First-principles data

According to harmonic transition-state theory on rev-vdW-DF2, *CHCHC → *CCHC + *H over Ir(211) (remark: this method missed its lab check on barriers) has a log10(k1/s⁻¹), forward step, T = 200 °C of 1.1, a log10(k1/s⁻¹), forward step, T = 300 °C of 3.3, a log10(k1/s⁻¹), forward step, T = 400 °C of 4.8 and a 300 °C reverse rate constant per site at unit coverages, log10(k/s⁻¹) of 5.1.
At the harmonic transition-state theory on rev-vdW-DF2 level, the reaction CoHCl* + H* → CoCl* + H2* on the Al/Co-terminated CoAl(110) surface (remark: this method missed its lab check on barriers; the program warned about an electronic state; only an estimate, as no saddle converged) shows a log10(kf/s⁻¹) at 200 °C, per site at unit coverages of 0.8, a log10(kf/s⁻¹) at 300 °C, per site at unit coverages of 2.9, a log10(kf/s⁻¹) at 400 °C, per site at unit coverages of 4.4 and a 300 °C reverse rate constant per site at unit coverages, log10(k/s⁻¹) of 9.8.
According to harmonic transition-state theory on rev-vdW-DF2, the reaction MoCl2* → MoCl* + Cl* on Mo(110) precovered with 5.3 C per nm² (1.12 nm² cell) (remark: this method missed its lab check on clean surfaces' barriers; the surface itself rearranges; the layer has a lower arrangement that the search missed; the layer rearranges into a higher form than its reference, and a lower one may exist) has a log10(k1/s⁻¹), forward step, T = 200 °C of 10.7, a log10(k1/s⁻¹), forward step, T = 300 °C of 11.0 and a log10(k1/s⁻¹), forward step, T = 400 °C of 11.2.
According to harmonic transition-state theory on RPBE//rev-vdW-DF2, *CH3C(C)CHC(C)CH2 → *CH3C(C)CHC(C)CH + *H over Ru(0001) has a log10(k1/s⁻¹), forward step, T = 200 °C of 5.9, a log10(k1/s⁻¹), forward step, T = 300 °C of 7.2, a log10(k1/s⁻¹), forward step, T = 400 °C of 8.1 and a 300 °C reverse rate constant per site at unit coverages, log10(k/s⁻¹) of 8.6.
According to harmonic transition-state theory on rev-vdW-DF2, the reaction TiCpNCl2* → TiCpNCl* + Cl* on N/Ti-terminated TiN(100) (remark: this method missed its lab check on barriers) has a log10(k1/s⁻¹), forward step, T = 200 °C of 6.2, a log10(k1/s⁻¹), forward step, T = 300 °C of 7.2, a log10(k1/s⁻¹), forward step, T = 400 °C of 7.9 and a 300 °C reverse rate constant per site at unit coverages, log10(k/s⁻¹) of 5.3.
At the harmonic transition-state theory on rev-vdW-DF2 level, the surface reaction WCl5(ads) + B(ads) → WCl4(ads) + BCl(ads) on W(110) (remark: this method missed its lab check on barriers; the barrier may be far too high, as the path may not begin at the reactant's lowest pose; only an estimate, as no saddle converged) shows a log10(kf/s⁻¹) at 200 °C, per site at unit coverages of 6.6, a log10(kf/s⁻¹) at 300 °C, per site at unit coverages of 7.5, a log10(kf/s⁻¹) at 400 °C, per site at unit coverages of 8.2 and a 300 °C reverse rate constant per site at unit coverages, log10(k/s⁻¹) of 4.2.
According to harmonic transition-state theory on rev-vdW-DF2, H loss from adsorbed NH2NH to give NHNH* and H* on β-Mo2N(001) with Mo/N termination (remark: this method missed its lab check on barriers) has a log10(k1/s⁻¹), forward step, T = 200 °C of 6.5, a log10(k1/s⁻¹), forward step, T = 300 °C of 7.7, a log10(k1/s⁻¹), forward step, T = 400 °C of 8.5 and a 300 °C reverse rate constant per site at unit coverages, log10(k/s⁻¹) of -0.7.
According to harmonic transition-state theory on r2SCAN+rVV10//rev-vdW-DF2, the reaction HCOOH* → COOH* + H* on Co(0001) (remark: the same calculation in rev-vdW-DF2 missed its lab check on barriers; the barrier may be far too high, as the path may not begin at the reactant's lowest pose) has a log10(k1/s⁻¹), forward step, T = 200 °C of 8.8, a log10(k1/s⁻¹), forward step, T = 300 °C of 9.4, a log10(k1/s⁻¹), forward step, T = 400 °C of 9.8, a 300 °C reverse rate constant per site at unit coverages, log10(k/s⁻¹) of 4.5 and a log10 of the reactive sticking probability at 300 °C of -0.5.
At the harmonic transition-state theory on r2SCAN+rVV10//rev-vdW-DF2 level, the reaction (Cp)* → cyclo[CCHCHCHCH]* + H* on Al-terminated γ-TiAl(110) (remark: the same calculation in rev-vdW-DF2 missed its lab check on barriers; the slab's lower magnetic state isn't used) shows a log10(k1/s⁻¹), forward step, T = 200 °C of 3.2, a log10(k1/s⁻¹), forward step, T = 300 °C of 4.9, a log10(k1/s⁻¹), forward step, T = 400 °C of 6.0 and a 300 °C reverse rate constant per site at unit coverages, log10(k/s⁻¹) of 3.9.
At the harmonic transition-state theory on r2SCAN+rVV10//rev-vdW-DF2 level, the reaction NO* → N* + O* on Rh(111) (remark: the same calculation in rev-vdW-DF2 missed its lab check on barriers; the slab's lower magnetic state isn't used) shows a log10(k1/s⁻¹), forward step, T = 200 °C of -3.0, a log10(k1/s⁻¹), forward step, T = 300 °C of -0.2, a log10(k1/s⁻¹), forward step, T = 400 °C of 1.7 and a 300 °C reverse rate constant per site at unit coverages, log10(k/s⁻¹) of -10.3.
According to harmonic transition-state theory on optB88-vdW//rev-vdW-DF2, Al(CH2CHCH2)I2* → Al(CH2CHCH2)I* + I* on Al/Ir-terminated IrAl(110) (remark: the same calculation in rev-vdW-DF2 missed its lab check on barriers) has a log10(k1/s⁻¹), forward step, T = 200 °C of 10.0, a log10(k1/s⁻¹), forward step, T = 300 °C of 10.4, a log10(k1/s⁻¹), forward step, T = 400 °C of 10.6, a 300 °C reverse rate constant per site at unit coverages, log10(k/s⁻¹) of 10.3 and a log10 of the reactive sticking probability at 300 °C of 0.0.
At the harmonic transition-state theory on rev-vdW-DF2 level, *CH3N(CH2)CH2CN(CH3)CH3 → *CH3N(CH)CH2CN(CH3)CH3 + *H over Ni(111) (remark: this method missed its lab check on barriers) shows a log10(k1/s⁻¹), forward step, T = 200 °C of 7.7, a log10(k1/s⁻¹), forward step, T = 300 °C of 8.7, a log10(k1/s⁻¹), forward step, T = 400 °C of 9.3 and a 300 °C reverse rate constant per site at unit coverages, log10(k/s⁻¹) of 8.0.
According to harmonic transition-state theory on optB88-vdW//rev-vdW-DF2, the reaction CHC* → C2* + H* on Si-terminated C49-TiSi2(021) (axes a < c < b) (remark: the same calculation in rev-vdW-DF2 missed its lab check on barriers) has a log10(k1/s⁻¹), forward step, T = 200 °C of 0.7, a log10(k1/s⁻¹), forward step, T = 300 °C of 2.9, a log10(k1/s⁻¹), forward step, T = 400 °C of 4.5 and a 300 °C reverse rate constant per site at unit coverages, log10(k/s⁻¹) of 5.8.
According to harmonic transition-state theory on rev-vdW-DF2, *SiClF → *SiF + *Cl on Mo3Si(110) (Si-terminated) (remark: this method missed its lab check on barriers) has a log10(k1/s⁻¹), forward step, T = 200 °C of 8.1, a log10(k1/s⁻¹), forward step, T = 300 °C of 8.9, a log10(k1/s⁻¹), forward step, T = 400 °C of 9.5 and a 300 °C reverse rate constant per site at unit coverages, log10(k/s⁻¹) of 9.5.
According to harmonic transition-state theory on RPBE//rev-vdW-DF2, the reaction Ta((CH3)3CNH)(NH2)* + H* → Ta(NH2)* + (CH3)3CNH2* on N-terminated ε-TaN(10-11) has a log10(kf/s⁻¹) at 200 °C, per site at unit coverages of -7.8, a log10(kf/s⁻¹) at 300 °C, per site at unit coverages of -4.0, a log10(kf/s⁻¹) at 400 °C, per site at unit coverages of -1.3 and a 300 °C reverse rate constant per site at unit coverages, log10(k/s⁻¹) of 4.4.
According to harmonic transition-state theory on rev-vdW-DF2, the reaction Me-amd* → CH3CNCH3* + CH3N* on Si-terminated MnP-type RhSi(011) (axes b < a < c) (Me-amd: N,N'-dimethylacetamidinate) (remark: this method missed its lab check on barriers) has a log10(k1/s⁻¹), forward step, T = 200 °C of 2.3, a log10(k1/s⁻¹), forward step, T = 300 °C of 4.2, a log10(k1/s⁻¹), forward step, T = 400 °C of 5.5 and a 300 °C reverse rate constant per site at unit coverages, log10(k/s⁻¹) of 10.9.
According to harmonic transition-state theory on optB88-vdW//rev-vdW-DF2, the dissociation of SiBrN(CH3)2* into SiN(CH3)2* and Br* on Si-terminated hexagonal MoSi2(10-11) (remark: the same calculation in rev-vdW-DF2 missed its lab check on barriers) has a log10(k1/s⁻¹), forward step, T = 200 °C of 8.0, a log10(k1/s⁻¹), forward step, T = 300 °C of 8.9 and a log10(k1/s⁻¹), forward step, T = 400 °C of 9.6.
At the harmonic transition-state theory on rev-vdW-DF2 level, *CH2CH → *C2H2 + *H on Mo5Si3(110) (Si-terminated) (remark: this method missed its lab check on barriers; the barrier may be too low, as DFT didn't follow the whole path) shows a log10(k1/s⁻¹), forward step, T = 200 °C of 6.6, a log10(k1/s⁻¹), forward step, T = 300 °C of 7.7, a log10(k1/s⁻¹), forward step, T = 400 °C of 8.4 and a 300 °C reverse rate constant per site at unit coverages, log10(k/s⁻¹) of 4.0.
At the harmonic transition-state theory on optB88-vdW//rev-vdW-DF2 level, the reaction CH2CHCH2* → CH2CHCH* + H* on Si-terminated CoSi2(111) precovered with 16.1 Si per nm² (1.12 nm² cell) (remark: the same calculation in rev-vdW-DF2 missed its lab check on clean surfaces' barriers) shows a log10(k1/s⁻¹), forward step, T = 200 °C of -0.1, a log10(k1/s⁻¹), forward step, T = 300 °C of 2.4, a log10(k1/s⁻¹), forward step, T = 400 °C of 4.2 and a 300 °C reverse rate constant per site at unit coverages, log10(k/s⁻¹) of 1.2.
At the harmonic transition-state theory on rev-vdW-DF2 level, *AlH(CH3)F → *Al(CH3)F + *H on Al3Ta(110) (Al-terminated) (remark: this method missed its lab check on barriers) shows a log10(k1/s⁻¹), forward step, T = 200 °C of 7.2, a log10(k1/s⁻¹), forward step, T = 300 °C of 8.4, a log10(k1/s⁻¹), forward step, T = 400 °C of 9.3 and a log10 of the reactive sticking probability at 300 °C of 0.0.
According to harmonic transition-state theory on r2SCAN+rVV10//rev-vdW-DF2, loss of hydrogen to the surface, cyclo[C(CHCH3)CHCHCHCH]* → cyclo[C(CHCH2)CHCHCHCH]* + H*, on Ru/Si-terminated CsCl-type RuSi(110) (remark: the same calculation in rev-vdW-DF2 missed its lab check on barriers) has a log10(k1/s⁻¹), forward step, T = 200 °C of 4.8, a log10(k1/s⁻¹), forward step, T = 300 °C of 6.2, a log10(k1/s⁻¹), forward step, T = 400 °C of 7.1, a 300 °C reverse rate constant per site at unit coverages, log10(k/s⁻¹) of 6.8 and a log10 of the reactive sticking probability at 300 °C of 0.0.
According to harmonic transition-state theory on RPBE//rev-vdW-DF2, the reaction Al(CH3)3F* + RuF4* → Al(CH3)2F* + Ru(CH3)F4* on Al-terminated RuAl(100) (remark: the barrier may be too low, as DFT didn't follow the whole path; only an estimate, as no saddle converged) has a log10(kf/s⁻¹) at 200 °C, per site at unit coverages of 1.7, a log10(kf/s⁻¹) at 300 °C, per site at unit coverages of 3.7, a log10(kf/s⁻¹) at 400 °C, per site at unit coverages of 5.1 and a 300 °C reverse rate constant per site at unit coverages, log10(k/s⁻¹) of 1.5.
According to harmonic transition-state theory on rev-vdW-DF2, the elementary step Rh(CH2CHCH2)3* → Rh(CH2CHCH2)2* + CH2CHCH2* on RhAl(110) with mixed Al/Rh termination (remark: this method missed its lab check on barriers; only an estimate, as no saddle converged) has a log10(k1/s⁻¹), forward step, T = 200 °C of 5.4, a log10(k1/s⁻¹), forward step, T = 300 °C of 6.7, a log10(k1/s⁻¹), forward step, T = 400 °C of 7.6, a 300 °C reverse rate constant per site at unit coverages, log10(k/s⁻¹) of -14.3 and a log10 of the reactive sticking probability at 300 °C of -4.0.
According to harmonic transition-state theory on r2SCAN+rVV10//rev-vdW-DF2, the reaction Nb(CO)2* → Nb(CO)* + CO* on Si-terminated NbSi2(10-12) (remark: the same calculation in rev-vdW-DF2 missed its lab check on barriers; the barrier may be too low, as DFT didn't follow the whole path) has a log10(k1/s⁻¹), forward step, T = 200 °C of 5.7, a log10(k1/s⁻¹), forward step, T = 300 °C of 6.8 and a log10(k1/s⁻¹), forward step, T = 400 °C of 7.6.
At the harmonic transition-state theory on rev-vdW-DF2 level, CuCl* + * → Cu* + Cl* on Al-terminated θ-CuAl2(001), with * a surface site (remark: this method missed its lab check on barriers; the surface itself rearranges; no saddle, as the path falls straight to the products) shows a log10(k1/s⁻¹), forward step, T = 200 °C of 10.4, a log10(k1/s⁻¹), forward step, T = 300 °C of 10.8, a log10(k1/s⁻¹), forward step, T = 400 °C of 11.0, a 300 °C reverse rate constant per site at unit coverages, log10(k/s⁻¹) of 10.7 and a log10 of the reactive sticking probability at 300 °C of 0.0.
At the harmonic transition-state theory on RPBE//rev-vdW-DF2 level, the reaction CH2NH* → CH2* + NH* on Si-terminated NiSi2(111) shows a log10(k1/s⁻¹), forward step, T = 200 °C of -3.2, a log10(k1/s⁻¹), forward step, T = 300 °C of -0.3, a log10(k1/s⁻¹), forward step, T = 400 °C of 1.7, a 300 °C reverse rate constant per site at unit coverages, log10(k/s⁻¹) of 4.4 and a log10 of the reactive sticking probability at 300 °C of -11.3.
At the harmonic transition-state theory on rev-vdW-DF2 level, splitting of chemisorbed SiBrCl2 into adsorbed SiCl2 and a bromine adatom on Si-terminated WSi2(112) with the tetragonal structure (remark: this method missed its lab check on barriers; the saddle is mainly another motion than the bond's breaking) shows a log10(k1/s⁻¹), forward step, T = 200 °C of 10.5, a log10(k1/s⁻¹), forward step, T = 300 °C of 10.8, a log10(k1/s⁻¹), forward step, T = 400 °C of 11.0 and a 300 °C reverse rate constant per site at unit coverages, log10(k/s⁻¹) of 6.8.